Simulation summary

Formula	Symmetry	Case	Theory	Remark	Specific surface energy [J/m2]
Cd2HgZn2S5	Cm	(010) surface, 6.0 Å film	SevenNet-0 (machine-learned potential)	-	0.35
InGaAl3P5	Imm2	(010) surface, 7.8 Å film	r2SCAN meta-GGA	-	0.93
(010) orthorhombic AlWO₄ surface	#65	6.6 Å film	HSE06 hybrid DFT	doubtful: it includes the strain energy of another functional's geometry	0.79
(100) monoclinic BiMoTi₄ surface	#12	14.3 Å film	r2SCAN+SOC	doubtful: it includes the strain energy of another functional's geometry	2.21
(100) orthorhombic CuYO₃ surface	#62	12.4 Å film	PBEsol+U	doubtful: it includes the strain energy of another functional's geometry	1.07
(110) cubic PtRb₂H₆ surface	#225	6.0 Å film	sX-LDA	doubtful: it includes the strain energy of another functional's geometry	0.22
(100) Ruddlesden–Popper TiPrNaO₄ surface	-	3.7 Å film	DFT (PBEsol)	-	0.71
(010) double perovskite ReFeCa₂O₆ surface	-	8.3 Å film	r2SCAN meta-GGA	doubtful: it includes the strain energy of another functional's geometry	1.38
(001) orthorhombic InAg₂ surface	#62	13.2 Å film	rev-vdW-DF2	doubtful: it includes the strain energy of another functional's geometry	0.91
(100) tetragonal Bi₄Ti surface	#124	13.9 Å film	r2SCAN meta-GGA	doubtful: it includes the strain energy of another functional's geometry	0.23
(112̄0) hexagonal KHBr₂ surface	#194	12.8 Å film	optPBE-vdW	doubtful: it includes the strain energy of another functional's geometry	0.18
(110) cubic CuAgYLa surface	#216	5.1 Å film	r2SCAN meta-GGA	-	0.90
orthorhombic RuB (ruthenium monoboride)	#71	(100) surface, 8.7 Å film	DFT (PBEsol)	-	2.93
(101̄0) hexagonal PdSc₆Si₂ surface	#189	12.6 Å film	SevenNet-l3i5 (machine-learned potential)	-	0.86
(001) tetragonal Al₂Cr surface	#141	17.3 Å film	DFT (PBEsol)	-	1.80
(001) K2NiF4-type dicalcium silicate surface	-	5.8 Å film	rigid-ion Morse (force field)	-	0.98